Computed values

Ba4Ta2O9 (P63/m), Ag substituting for Ta, 1 in 4 by HSE06 (remark: doubtful: it includes the strain energy of another functional's geometry) -> ΔE_sub 13.85 eV
Ti3Se4 (P63/m), N substituting for Se (6-fold site), 1 in 16 by PBEsol -> ΔE_sub 0.65 eV